* GaMg₂Rh [Fm3̄m, #225]: PBEsol density 5.79 g/cm³, Fermi-level density of states 0.41 per eV per atom
* BiCdNi₃S₂ [R3̄m, #166]: r²SCAN density 7.97 g/cm³, cohesive energy 3.67 eV atom⁻¹, Fermi-level density of states 0.351 per eV per atom